Simulation summary

Crystal	Symmetry	Case	Theory	Result	observed
rhombohedral KYS₂	#166	-	PBEsol	E_f -1.95 eV/atom	-
MgZn2S2Te	P3m1	-	PBEsol	E_f -0.82 eV/atom	-
beta-MoB₂	#166	under biaxial strain of +1% in the (0001) plane	r2SCAN	theoretical Eg 0.00 eV	unstrained MoB2 (hexagonal, P6/mmm): band gap = 0 eV (metallic, no gap)
tetragonal AgSn	#141	-	PBEsol	lowest ω_opt(Γ) (< 0 if imaginary) 53.12 cm-1	-